When the junction between SrHfO3 and KxAg1−xNbO3 (x = 0.5), coherently strained to (001)-oriented SrSnO3 is calculated with a dielectric-dependent hybrid + SOC, the ΔE_v (SrHfO3 relative to K0.5Ag0.5NbO3) is -0.821 eV, the calculated energy gap of SrHfO3 is 6.391 eV and the calculated energy gap of K0.5Ag0.5NbO3 is 2.699 eV.